Relaxed structures from a DFT study of the reaction Si-H* + MgCp2 → Si-Mg(C5H5)* + CpH (ligand exchange on a hydrogen-ended surface) on Si0.5Ge0.5(100)-(2×1), with one H on each dimer atom

They can include metastable forms and reference structures, such as a clean host or a free molecule. Learned potentials proposed many of the starting structures, and made any amorphous part.

A slab (C10Ge28H34MgSi28), relaxed in r2SCAN+rVV10 with the first 32 atoms held:
101
Lattice="11.0667 0 0 0 11.0667 0 0 0 30" pbc="T T F"
H 3.598 0.842 6.015
H 9.121 0.841 6.005
H 4.704 1.916 6.021
H 10.257 1.954 6.036
H 0.807 3.582 6.037
H 6.372 3.599 6.017
H 1.93 4.685 6.029
H 7.483 4.721 6.046
H 9.133 6.326 6.044
H 3.584 6.371 6
H 4.724 7.489 6.036
H 10.237 7.505 6.044
H 0.831 9.102 6.049
H 6.342 9.119 6.042
H 1.928 10.234 6.017
H 7.467 10.225 6.018
Ge 2.767 0 6.959
Ge 8.3 0 6.959
Si 0 2.767 6.959
Ge 5.533 2.767 6.959
Ge 2.767 5.533 6.959
Si 8.3 5.533 6.959
Si 0 8.3 6.959
Si 5.533 8.3 6.959
Si 1.383 1.383 8.343
Ge 6.917 1.383 8.343
Si 4.15 4.15 8.343
Ge 9.683 4.15 8.343
Si 1.383 6.917 8.343
Si 6.917 6.917 8.343
Ge 4.15 9.683 8.343
Ge 9.683 9.683 8.343
Si 2.725 2.806 9.675
Si 0.051 5.512 9.703
Ge 5.532 5.534 9.72
Ge 2.755 8.277 9.741
Si 8.258 8.303 9.688
Si 5.55 11.047 9.714
Ge 11.065 0.045 9.76
Ge 8.332 2.741 9.787
Ge 4.118 1.383 10.985
Ge 9.665 6.9 10.985
Si 1.368 4.128 11.135
Si 6.932 4.165 11.059
Si 1.398 9.7 11.055
Si 9.715 1.398 11.228
Ge 4.163 6.92 11.223
Ge 6.906 9.666 11.17
Ge 5.534 2.776 12.363
Si 8.279 5.545 12.355
Ge 11.053 8.324 12.36
Si 2.77 11.055 12.355
Si 0.036 2.764 12.578
Ge 2.729 5.492 12.616
Si 5.538 8.306 12.644
Ge 8.34 11.058 12.634
Si 1.459 1.286 13.817
Ge 9.632 4.238 13.846
Si 6.992 6.84 13.846
Si 4.083 9.777 13.84
Ge 6.827 1.437 13.928
Ge 4.223 4.073 13.948
Ge 1.283 6.984 13.927
Si 9.781 9.607 13.908
Si 4.995 0.462 15.111
Ge 3.252 2.175 15.146
Si 6.069 5.072 15.104
Si 10.52 6.046 15.133
Ge 8.803 7.784 15.122
Ge 2.261 8.878 15.118
Si 0.507 10.593 15.068
Ge 7.78 3.32 15.155
H 5.357 0.059 16.5
H 5.73 5.483 16.498
H 10.853 5.636 16.527
H 8.388 8.167 16.548
H 0.166 11.002 16.463
H 2.813 2.51 16.578
H 8.185 2.983 16.599
H 2.759 5.526 16.641
H 2.657 8.536 16.564
H 5.622 8.391 16.784
C 2.762 5.504 17.723
C 5.584 8.347 17.864
H 4.31 3.965 18.189
H 1.2 7.006 18.259
H 7.118 6.803 18.358
H 4.033 9.87 18.373
C 3.579 4.68 18.538
C 1.94 6.285 18.575
C 6.373 7.509 18.694
C 4.745 9.127 18.702
Mg 4.15 6.894 18.967
C 3.262 4.952 19.893
C 2.249 5.943 19.916
C 6.021 7.771 20.042
C 5.015 8.77 20.047
H 3.707 4.478 20.755
H 1.784 6.357 20.799
H 6.452 7.3 20.912
H 4.545 9.195 20.922

A slab (C10Ge28H34MgSi28), relaxed in r2SCAN+rVV10 with the first 32 atoms held:
101
Lattice="11.0667 0 0 0 11.0667 0 0 0 30" pbc="T T F"
H 3.598 0.842 6.015
H 9.121 0.841 6.005
H 4.704 1.916 6.021
H 10.257 1.954 6.036
H 0.807 3.582 6.037
H 6.372 3.599 6.016
H 1.93 4.685 6.029
H 7.483 4.721 6.046
H 9.133 6.326 6.044
H 3.584 6.371 6
H 4.724 7.489 6.036
H 10.237 7.505 6.044
H 0.831 9.102 6.049
H 6.342 9.119 6.042
H 1.928 10.234 6.016
H 7.467 10.225 6.018
Ge 2.767 0 6.959
Ge 8.3 0 6.959
Si 0 2.767 6.959
Ge 5.533 2.767 6.959
Ge 2.767 5.533 6.959
Si 8.3 5.533 6.959
Si 0 8.3 6.959
Si 5.533 8.3 6.959
Si 1.383 1.383 8.343
Ge 6.917 1.383 8.343
Si 4.15 4.15 8.343
Ge 9.683 4.15 8.343
Si 1.383 6.917 8.343
Si 6.917 6.917 8.343
Ge 4.15 9.683 8.343
Ge 9.683 9.683 8.343
Si 2.723 2.806 9.675
Si 0.05 5.511 9.703
Ge 5.534 5.533 9.72
Ge 2.755 8.278 9.741
Si 8.258 8.302 9.688
Si 5.549 11.046 9.714
Ge 11.065 0.048 9.76
Ge 8.334 2.742 9.787
Ge 4.116 1.381 10.983
Ge 9.663 6.898 10.987
Si 1.364 4.125 11.137
Si 6.935 4.164 11.06
Si 1.397 9.705 11.053
Si 9.718 1.402 11.231
Ge 4.163 6.918 11.22
Ge 6.907 9.665 11.169
Ge 5.534 2.773 12.357
Si 8.278 5.544 12.364
Ge 11.053 8.327 12.353
Si 2.767 11.057 12.359
Si 0.038 2.764 12.591
Ge 2.729 5.489 12.61
Si 5.537 8.304 12.64
Ge 8.343 11.06 12.63
Si 1.462 1.285 13.834
Si 6.986 6.839 13.85
Si 4.082 9.772 13.835
Ge 6.828 1.435 13.922
Ge 4.221 4.067 13.939
Ge 9.629 4.24 13.865
Ge 1.287 6.989 13.914
Si 9.786 9.613 13.903
Si 5.001 0.452 15.104
Si 6.05 5.074 15.108
Si 10.524 6.069 15.127
Ge 8.797 7.798 15.115
Ge 2.267 8.87 15.119
Si 0.513 10.584 15.076
Ge 3.268 2.17 15.152
Ge 7.762 3.321 15.158
H 5.36 0.038 16.493
H 5.694 5.478 16.501
H 10.874 5.697 16.529
H 8.382 8.178 16.544
H 0.171 10.979 16.472
H 2.861 2.504 16.592
H 8.152 2.967 16.604
H 10.899 2.969 16.55
H 2.664 8.52 16.562
H 8.049 5.754 17.483
C 0.037 2.864 17.607
H 1.621 4.396 17.965
H 9.722 1.223 18.221
C 0.981 3.616 18.353
C 10.483 1.942 18.488
C 8.295 5.598 18.523
H 9.889 7.115 18.888
H 6.901 3.962 19.121
Mg 9.934 4.093 19.192
C 9.264 6.319 19.266
C 7.687 4.654 19.389
C 0.945 3.156 19.693
C 11.045 2.123 19.777
H 1.553 3.525 20.506
C 9.254 5.821 20.593
H 10.786 1.565 20.665
C 8.28 4.792 20.669
H 9.874 6.17 21.406
H 8.026 4.223 21.551

A slab (C10Ge28H34MgSi28), relaxed in r2SCAN+rVV10 with the first 32 atoms held:
101
Lattice="11.0667 0 0 0 11.0667 0 0 0 30" pbc="T T F"
H 3.598 0.842 6.015
H 9.121 0.841 6.005
H 4.704 1.916 6.021
H 10.257 1.954 6.036
H 0.807 3.582 6.037
H 6.372 3.599 6.016
H 1.93 4.685 6.029
H 7.483 4.721 6.046
H 9.133 6.326 6.044
H 3.584 6.371 6
H 4.724 7.489 6.036
H 10.237 7.505 6.044
H 0.831 9.102 6.049
H 6.342 9.119 6.042
H 1.928 10.234 6.016
H 7.467 10.225 6.018
Ge 2.767 0 6.959
Ge 8.3 0 6.959
Si 0 2.767 6.959
Ge 5.533 2.767 6.959
Ge 2.767 5.533 6.959
Si 8.3 5.533 6.959
Si 0 8.3 6.959
Si 5.533 8.3 6.959
Si 1.383 1.383 8.343
Ge 6.917 1.383 8.343
Si 4.15 4.15 8.343
Ge 9.683 4.15 8.343
Si 1.383 6.917 8.343
Si 6.917 6.917 8.343
Ge 4.15 9.683 8.343
Ge 9.683 9.683 8.343
Si 2.725 2.806 9.675
Si 0.05 5.512 9.703
Ge 5.534 5.532 9.721
Ge 2.753 8.279 9.742
Si 8.258 8.303 9.688
Si 5.55 11.047 9.714
Ge 11.063 0.047 9.76
Ge 8.334 2.739 9.786
Ge 4.118 1.383 10.985
Ge 9.665 6.9 10.986
Si 1.367 4.126 11.135
Si 6.936 4.16 11.058
Si 1.393 9.703 11.055
Si 9.715 1.397 11.232
Ge 4.163 6.92 11.218
Ge 6.907 9.667 11.17
Ge 5.539 2.772 12.363
Si 8.281 5.54 12.355
Ge 11.05 8.327 12.362
Si 2.766 11.057 12.354
Si 0.036 2.763 12.583
Ge 2.73 5.492 12.61
Si 5.538 8.306 12.638
Ge 8.341 11.058 12.64
Si 1.461 1.289 13.825
Si 6.989 6.836 13.838
Si 4.08 9.774 13.832
Ge 6.828 1.435 13.938
Ge 4.227 4.076 13.937
Ge 9.634 4.238 13.854
Ge 1.287 6.986 13.919
Si 9.779 9.606 13.919
Si 4.986 0.455 15.107
Ge 3.261 2.185 15.142
Si 6.06 5.079 15.108
Si 10.531 6.051 15.132
Ge 8.797 7.772 15.118
Ge 2.269 8.871 15.12
Si 0.516 10.587 15.07
Ge 7.772 3.329 15.157
H 5.319 0.029 16.498
H 5.717 5.49 16.501
H 10.883 5.663 16.527
H 8.355 8.118 16.547
H 0.181 10.996 16.466
H 2.847 2.545 16.574
H 8.176 2.992 16.602
H 2.667 8.532 16.565
H 11 2.712 16.764
H 9.163 10.041 17.643
H 7.241 0.85 17.68
C 0.008 2.787 17.841
H 1.585 1.288 18.341
H 9.579 4.369 18.338
C 7.787 0.485 18.537
C 8.802 10.561 18.518
C 0.88 2.038 18.671
C 10.325 3.661 18.67
Mg 9.766 1.478 19.241
C 9.247 10.363 19.849
C 7.606 0.901 19.881
C 0.67 2.449 20.011
C 10.735 3.452 20.011
H 6.896 1.638 20.227
H 10.009 9.665 20.166
C 8.508 0.166 20.691
H 1.19 2.071 20.879
H 10.357 3.974 20.877
H 8.607 0.246 21.764

A slab (C10Ge28H34MgSi28), relaxed in r2SCAN+rVV10 with the first 32 atoms held:
101
Lattice="11.0667 0 0 0 11.0667 0 0 0 30" pbc="T T F"
H 3.598 0.842 6.015
H 9.121 0.841 6.006
H 4.704 1.916 6.021
H 10.257 1.954 6.036
H 0.807 3.582 6.037
H 6.372 3.599 6.017
H 1.93 4.685 6.029
H 7.483 4.721 6.046
H 9.133 6.326 6.044
H 3.584 6.371 6
H 4.724 7.488 6.036
H 10.237 7.505 6.044
H 0.831 9.102 6.049
H 6.342 9.119 6.042
H 1.928 10.234 6.017
H 7.467 10.225 6.018
Ge 2.767 0 6.959
Ge 8.3 0 6.959
Si 0 2.767 6.959
Ge 5.533 2.767 6.959
Ge 2.767 5.533 6.959
Si 8.3 5.533 6.959
Si 0 8.3 6.959
Si 5.533 8.3 6.959
Si 1.383 1.383 8.343
Ge 6.917 1.383 8.343
Si 4.15 4.15 8.343
Ge 9.683 4.15 8.343
Si 1.383 6.917 8.343
Si 6.917 6.917 8.343
Ge 4.15 9.683 8.343
Ge 9.683 9.683 8.343
Si 2.724 2.807 9.675
Si 0.05 5.512 9.703
Ge 5.532 5.535 9.721
Ge 2.754 8.277 9.741
Si 8.258 8.303 9.689
Si 5.55 11.047 9.714
Ge 11.064 0.045 9.761
Ge 8.331 2.741 9.787
Ge 4.118 1.384 10.985
Ge 9.666 6.9 10.986
Si 1.368 4.128 11.135
Si 6.932 4.165 11.059
Si 1.397 9.7 11.055
Si 9.714 1.398 11.228
Ge 4.163 6.92 11.223
Ge 6.906 9.666 11.17
Ge 5.534 2.776 12.364
Si 8.279 5.545 12.356
Ge 11.055 8.323 12.362
Si 2.77 11.056 12.355
Si 0.036 2.764 12.578
Ge 2.729 5.492 12.617
Si 5.538 8.306 12.644
Ge 8.341 11.058 12.635
Si 1.458 1.286 13.817
Ge 9.632 4.238 13.846
Si 6.992 6.841 13.846
Si 4.083 9.778 13.84
Ge 6.828 1.438 13.929
Ge 4.223 4.073 13.95
Ge 1.284 6.984 13.93
Si 9.782 9.607 13.908
Si 4.994 0.462 15.111
Ge 3.252 2.175 15.147
Si 6.07 5.073 15.106
Si 10.519 6.046 15.134
Ge 8.803 7.785 15.122
Ge 2.263 8.88 15.119
Si 0.507 10.594 15.068
Ge 7.78 3.321 15.156
H 5.356 0.058 16.501
H 5.731 5.483 16.5
H 10.849 5.635 16.529
H 8.388 8.167 16.549
H 0.164 11.004 16.463
H 2.812 2.51 16.579
H 8.186 2.983 16.6
H 2.771 5.551 16.617
H 2.663 8.544 16.565
H 5.632 8.414 16.807
C 2.756 5.527 17.699
C 5.588 8.354 17.886
H 4.285 3.975 18.187
H 1.197 7.039 18.213
H 7.106 6.789 18.363
H 4.049 9.884 18.411
C 3.553 4.694 18.526
C 1.925 6.311 18.54
C 6.366 7.497 18.706
C 4.752 9.129 18.731
Mg 4.137 6.899 18.965
C 3.216 4.965 19.876
C 2.21 5.964 19.884
C 6.009 7.741 20.056
C 5.013 8.749 20.072
H 3.643 4.486 20.745
H 1.734 6.38 20.76
H 6.431 7.251 20.922
H 4.541 9.164 20.95

A slab (C5Ge28H28MgSi28), relaxed in r2SCAN+rVV10 with the first 32 atoms held:
90
Lattice="11.0667 0 0 0 11.0667 0 0 0 30" pbc="T T F"
H 3.598 0.842 6.015
H 9.121 0.841 6.005
H 4.704 1.916 6.021
H 10.257 1.954 6.036
H 0.807 3.582 6.037
H 6.372 3.599 6.017
H 1.93 4.685 6.029
H 7.483 4.721 6.046
H 9.133 6.326 6.044
H 3.584 6.371 6
H 4.724 7.489 6.036
H 10.237 7.505 6.044
H 0.831 9.102 6.049
H 6.342 9.119 6.042
H 1.928 10.234 6.017
H 7.467 10.225 6.018
Ge 2.767 0 6.959
Ge 8.3 0 6.959
Si 0 2.767 6.959
Ge 5.533 2.767 6.959
Ge 2.767 5.533 6.959
Si 8.3 5.533 6.959
Si 0 8.3 6.959
Si 5.533 8.3 6.959
Si 1.383 1.383 8.343
Ge 6.917 1.383 8.343
Si 4.15 4.15 8.343
Ge 9.683 4.15 8.343
Si 1.383 6.917 8.343
Si 6.917 6.917 8.343
Ge 4.15 9.683 8.343
Ge 9.683 9.683 8.343
Si 2.725 2.806 9.676
Si 0.053 5.512 9.702
Ge 5.532 5.534 9.721
Ge 2.752 8.279 9.741
Si 8.258 8.303 9.689
Si 5.55 11.045 9.715
Ge 11.063 0.047 9.761
Ge 8.332 2.741 9.784
Ge 4.118 1.382 10.985
Ge 9.668 6.899 10.982
Si 1.368 4.128 11.137
Si 6.934 4.162 11.056
Si 1.395 9.703 11.056
Si 9.714 1.4 11.229
Ge 4.161 6.922 11.22
Ge 6.905 9.666 11.172
Si 8.281 5.543 12.348
Ge 5.535 2.776 12.361
Ge 11.048 8.327 12.36
Si 2.768 11.057 12.358
Ge 8.336 -0.001 12.638
Si 0.032 2.767 12.582
Ge 2.733 5.491 12.616
Si 5.54 8.3 12.643
Si 1.458 1.292 13.822
Si 6.975 6.807 13.832
Si 4.084 9.776 13.839
Ge 6.827 1.45 13.937
Ge 4.251 4.093 13.944
Ge 9.622 4.24 13.852
Ge 1.282 6.985 13.921
Si 9.776 9.611 13.911
Si 4.989 0.466 15.107
Ge 3.259 2.196 15.134
Si 10.517 6.055 15.127
Ge 8.781 7.777 15.097
Ge 2.257 8.879 15.113
Si 0.505 10.596 15.069
Ge 7.752 3.354 15.165
Si 6.032 5.119 15.2
H 5.338 0.053 16.501
H 10.857 5.663 16.528
H 8.345 8.132 16.534
H 0.166 11.001 16.467
H 2.837 2.532 16.577
H 8.196 2.977 16.593
H 2.646 8.539 16.563
Mg 5.486 6.108 17.49
H 4.654 8.932 18.164
H 2.855 7 18.67
C 4.855 7.991 18.654
C 3.905 6.97 18.921
H 7.031 8.128 19.127
C 6.11 7.566 19.163
C 4.574 5.914 19.594
C 5.937 6.283 19.743
H 4.121 5.001 19.952
H 6.702 5.7 20.234

A slab (C5Ge28H28MgSi28), relaxed in r2SCAN+rVV10 with the first 32 atoms held:
90
Lattice="11.0667 0 0 0 11.0667 0 0 0 30" pbc="T T F"
H 3.598 0.842 6.015
H 9.121 0.841 6.005
H 4.704 1.916 6.021
H 10.257 1.954 6.036
H 0.807 3.582 6.037
H 6.372 3.599 6.017
H 1.93 4.685 6.029
H 7.483 4.721 6.046
H 9.133 6.326 6.044
H 3.584 6.371 6
H 4.724 7.489 6.036
H 10.237 7.505 6.044
H 0.831 9.102 6.049
H 6.342 9.119 6.042
H 1.928 10.234 6.017
H 7.467 10.225 6.018
Ge 2.767 0 6.959
Ge 8.3 0 6.959
Si 0 2.767 6.959
Ge 5.533 2.767 6.959
Ge 2.767 5.533 6.959
Si 8.3 5.533 6.959
Si 0 8.3 6.959
Si 5.533 8.3 6.959
Si 1.383 1.383 8.343
Ge 6.917 1.383 8.343
Si 4.15 4.15 8.343
Ge 9.683 4.15 8.343
Si 1.383 6.917 8.343
Si 6.917 6.917 8.343
Ge 4.15 9.683 8.343
Ge 9.683 9.683 8.343
Si 2.725 2.805 9.676
Si 0.054 5.511 9.701
Ge 5.533 5.534 9.721
Ge 2.752 8.279 9.741
Si 8.258 8.303 9.688
Si 5.55 11.046 9.715
Ge 11.064 0.047 9.761
Ge 8.332 2.74 9.784
Ge 4.118 1.382 10.987
Ge 9.668 6.899 10.98
Si 1.368 4.127 11.138
Si 6.933 4.162 11.056
Si 1.395 9.703 11.056
Si 9.714 1.401 11.229
Ge 4.16 6.922 11.22
Ge 6.905 9.666 11.172
Si 8.283 5.543 12.346
Ge 5.534 2.777 12.363
Ge 11.048 8.327 12.359
Si 2.768 11.057 12.359
Ge 8.336 0 12.638
Si 0.032 2.766 12.583
Ge 2.733 5.49 12.616
Si 5.539 8.3 12.642
Si 1.458 1.291 13.824
Si 6.974 6.805 13.829
Si 4.084 9.774 13.841
Ge 6.827 1.451 13.938
Ge 4.25 4.093 13.947
Ge 9.622 4.239 13.852
Ge 1.281 6.985 13.92
Si 9.776 9.612 13.91
Si 4.99 0.465 15.108
Ge 3.259 2.195 15.136
Si 10.517 6.055 15.126
Ge 8.78 7.776 15.093
Ge 2.257 8.876 15.114
Si 0.505 10.594 15.07
Ge 7.752 3.355 15.166
Si 6.032 5.121 15.2
H 5.34 0.053 16.502
H 10.854 5.666 16.529
H 8.343 8.132 16.53
H 0.161 10.997 16.467
H 2.837 2.529 16.579
H 8.197 2.978 16.593
H 2.641 8.531 16.564
Mg 5.529 6.149 17.483
H 4.568 8.932 18.169
C 4.853 8.011 18.656
H 2.92 6.9 18.801
C 3.983 6.94 18.989
H 7.039 8.287 19.002
C 6.157 7.671 19.098
C 4.751 5.937 19.637
C 6.095 6.39 19.705
H 4.375 5.005 20.031
H 6.92 5.862 20.159

A slab (C5Ge28H28MgSi28), relaxed in r2SCAN+rVV10 with the first 32 atoms held:
90
Lattice="11.0667 0 0 0 11.0667 0 0 0 30" pbc="T T F"
H 3.598 0.842 6.015
H 9.121 0.841 6.005
H 4.704 1.916 6.021
H 10.257 1.954 6.036
H 0.807 3.582 6.037
H 6.372 3.599 6.017
H 1.93 4.685 6.029
H 7.483 4.721 6.046
H 9.133 6.326 6.044
H 3.584 6.371 6
H 4.724 7.489 6.036
H 10.237 7.505 6.044
H 0.831 9.102 6.049
H 6.342 9.119 6.042
H 1.928 10.234 6.017
H 7.467 10.225 6.018
Ge 2.767 0 6.959
Ge 8.3 0 6.959
Si 0 2.767 6.959
Ge 5.533 2.767 6.959
Ge 2.767 5.533 6.959
Si 8.3 5.533 6.959
Si 0 8.3 6.959
Si 5.533 8.3 6.959
Si 1.383 1.383 8.343
Ge 6.917 1.383 8.343
Si 4.15 4.15 8.343
Ge 9.683 4.15 8.343
Si 1.383 6.917 8.343
Si 6.917 6.917 8.343
Ge 4.15 9.683 8.343
Ge 9.683 9.683 8.343
Si 2.725 2.806 9.674
Si 0.051 5.512 9.703
Ge 5.533 5.533 9.722
Ge 2.755 8.277 9.742
Si 8.258 8.302 9.686
Si 5.551 11.046 9.715
Ge 11.063 0.05 9.758
Ge 8.332 2.741 9.788
Ge 4.12 1.384 10.986
Ge 9.663 6.9 10.983
Si 1.397 9.706 11.048
Si 1.369 4.125 11.135
Si 6.934 4.164 11.063
Si 9.715 1.4 11.233
Ge 4.164 6.918 11.224
Ge 6.908 9.664 11.169
Ge 11.05 8.333 12.347
Ge 5.537 2.774 12.367
Si 8.284 5.543 12.359
Si 2.771 11.053 12.353
Si 0.035 2.768 12.584
Ge 2.723 5.494 12.615
Si 5.544 8.301 12.643
Ge 8.342 11.053 12.637
Si 1.458 1.282 13.817
Si 7.001 6.835 13.849
Si 4.081 9.767 13.836
Ge 6.831 1.433 13.934
Ge 4.225 4.079 13.948
Ge 9.649 4.261 13.857
Ge 1.246 6.972 13.907
Si 9.783 9.599 13.911
Si 4.996 0.447 15.108
Ge 3.262 2.168 15.134
Ge 7.791 3.321 15.15
Si 6.073 5.07 15.111
Ge 8.826 7.759 15.126
Ge 2.257 8.853 15.1
Si 0.514 10.583 15.064
Si 10.558 6.016 15.232
H 5.34 0.036 16.502
H 5.731 5.48 16.507
H 8.367 8.17 16.538
H 0.175 10.996 16.46
H 2.831 2.496 16.574
H 8.193 2.991 16.602
H 2.647 8.511 16.553
Mg 0.434 5.418 17.524
H 3.272 4.554 18.092
C 2.358 4.783 18.619
H 1.332 2.803 18.726
C 1.332 3.86 18.951
H 2.554 6.967 19.032
C 1.978 6.057 19.115
C 0.318 4.564 19.652
C 0.717 5.922 19.754
H 10.481 4.136 20.059
H 0.17 6.709 20.251

A slab (C5Ge28H28MgSi28), relaxed in r2SCAN+rVV10 with the first 32 atoms held:
90
Lattice="11.0667 0 0 0 11.0667 0 0 0 30" pbc="T T F"
H 3.598 0.842 6.015
H 9.121 0.841 6.006
H 4.704 1.916 6.021
H 10.257 1.954 6.036
H 0.807 3.582 6.037
H 6.372 3.599 6.017
H 1.93 4.685 6.029
H 7.483 4.721 6.046
H 9.133 6.326 6.044
H 3.584 6.371 6
H 4.724 7.488 6.036
H 10.237 7.505 6.044
H 0.831 9.102 6.049
H 6.342 9.119 6.042
H 1.928 10.234 6.017
H 7.467 10.225 6.018
Ge 2.767 0 6.959
Ge 8.3 0 6.959
Si 0 2.767 6.959
Ge 5.533 2.767 6.959
Ge 2.767 5.533 6.959
Si 8.3 5.533 6.959
Si 0 8.3 6.959
Si 5.533 8.3 6.959
Si 1.383 1.383 8.343
Ge 6.917 1.383 8.343
Si 4.15 4.15 8.343
Ge 9.683 4.15 8.343
Si 1.383 6.917 8.343
Si 6.917 6.917 8.343
Ge 4.15 9.683 8.343
Ge 9.683 9.683 8.343
Si 2.725 2.807 9.675
Si 0.05 5.511 9.702
Ge 5.532 5.535 9.721
Ge 2.753 8.279 9.739
Si 8.258 8.302 9.689
Si 5.553 11.046 9.713
Ge 11.063 0.046 9.76
Ge 8.331 2.741 9.786
Ge 4.121 1.383 10.98
Ge 9.665 6.898 10.985
Si 1.366 4.127 11.136
Si 6.933 4.165 11.06
Si 1.395 9.7 11.053
Si 9.712 1.4 11.228
Ge 4.161 6.923 11.22
Ge 6.907 9.667 11.173
Si 2.77 11.056 12.345
Ge 5.532 2.777 12.361
Si 8.279 5.546 12.358
Ge 11.048 8.328 12.359
Si 0.038 2.759 12.58
Ge 2.724 5.5 12.612
Si 5.532 8.309 12.643
Ge 8.346 11.057 12.64
Si 1.442 1.257 13.808
Si 6.988 6.844 13.844
Si 4.071 9.779 13.836
Ge 6.824 1.437 13.928
Ge 4.22 4.081 13.941
Ge 9.634 4.239 13.851
Ge 1.284 6.999 13.927
Si 9.806 9.625 13.913
Si 4.984 0.463 15.103
Ge 3.238 2.176 15.117
Ge 7.766 3.331 15.147
Si 6.057 5.083 15.107
Si 10.52 6.059 15.128
Ge 8.801 7.8 15.109
Ge 2.241 8.903 15.126
Si 0.476 10.63 15.153
H 5.331 0.056 16.499
H 5.717 5.489 16.503
H 10.858 5.664 16.529
H 8.382 8.163 16.546
H 2.8 2.503 16.561
H 8.167 2.993 16.594
H 2.674 8.528 16.557
Mg 11.037 0.546 17.454
H 10.271 3.39 18.122
H 8.433 1.498 18.649
C 10.453 2.446 18.616
C 9.484 1.447 18.893
C 0.634 1.996 19.12
H 1.567 2.538 19.079
C 10.133 0.379 19.565
C 0.437 0.718 19.705
H 9.661 10.544 19.929
H 1.192 0.12 20.195

A slab (C5Ge28H28MgSi28), relaxed in r2SCAN+rVV10 with the first 32 atoms held:
90
Lattice="11.0667 0 0 0 11.0667 0 0 0 30" pbc="T T F"
H 3.598 0.842 6.015
H 9.121 0.841 6.005
H 4.704 1.916 6.021
H 10.257 1.954 6.036
H 0.807 3.582 6.037
H 6.372 3.599 6.017
H 1.93 4.685 6.029
H 7.483 4.721 6.046
H 9.133 6.326 6.044
H 3.584 6.371 6
H 4.724 7.489 6.036
H 10.237 7.505 6.044
H 0.831 9.102 6.049
H 6.342 9.119 6.042
H 1.928 10.234 6.017
H 7.467 10.225 6.018
Ge 2.767 0 6.959
Ge 8.3 0 6.959
Si 0 2.767 6.959
Ge 5.533 2.767 6.959
Ge 2.767 5.533 6.959
Si 8.3 5.533 6.959
Si 0 8.3 6.959
Si 5.533 8.3 6.959
Si 1.383 1.383 8.343
Ge 6.917 1.383 8.343
Si 4.15 4.15 8.343
Ge 9.683 4.15 8.343
Si 1.383 6.917 8.343
Si 6.917 6.917 8.343
Ge 4.15 9.683 8.343
Ge 9.683 9.683 8.343
Si 2.726 2.806 9.674
Si 0.051 5.512 9.703
Ge 5.53 5.534 9.72
Ge 2.754 8.279 9.743
Si 8.258 8.303 9.686
Si 5.55 11.046 9.715
Ge 11.064 0.047 9.76
Ge 8.332 2.74 9.787
Ge 4.119 1.383 10.986
Ge 9.665 6.902 10.982
Si 1.37 4.126 11.134
Si 6.931 4.164 11.056
Si 1.396 9.704 11.056
Si 9.715 1.398 11.232
Ge 4.162 6.92 11.225
Ge 6.907 9.664 11.17
Si 8.277 5.547 12.347
Ge 5.539 2.772 12.364
Ge 11.054 8.324 12.359
Si 2.77 11.055 12.359
Si 0.035 2.768 12.58
Ge 2.724 5.494 12.618
Si 5.543 8.303 12.644
Ge 8.344 11.051 12.637
Si 1.456 1.287 13.823
Ge 9.648 4.27 13.834
Si 7 6.836 13.846
Si 4.082 9.77 13.84
Ge 6.833 1.433 13.933
Ge 4.23 4.078 13.943
Ge 1.258 6.97 13.926
Si 9.784 9.597 13.915
Si 4.998 0.453 15.111
Ge 3.264 2.176 15.137
Ge 7.799 3.327 15.135
Si 6.075 5.071 15.107
Ge 8.825 7.754 15.125
Ge 2.263 8.857 15.113
Si 0.515 10.583 15.068
Si 10.558 6.011 15.229
H 5.347 0.044 16.504
H 5.735 5.476 16.505
H 8.363 8.161 16.537
H 0.173 10.992 16.465
H 2.84 2.52 16.577
H 8.217 3.004 16.586
H 2.655 8.522 16.565
Mg 0.016 5.045 17.531
H 0.78 2.219 18.262
C 0.594 3.173 18.734
H 2.616 4.121 18.759
C 1.563 4.179 18.993
H 9.478 3.089 19.188
C 10.41 3.633 19.222
C 0.909 5.26 19.64
C 10.604 4.922 19.781
H 1.378 6.169 19.987
H 9.845 5.53 20.251
